Calculated properties

Compound & Space group & Functional & Total magnetic moment per atom [μB per atom] \\
\hline
As1 In2 N1 & #33 & r2SCAN+rVV10 & 0.0 \\
Cr1 F7 Mn1 & #2 & r2SCAN+U+rVV10 & 0.0 \\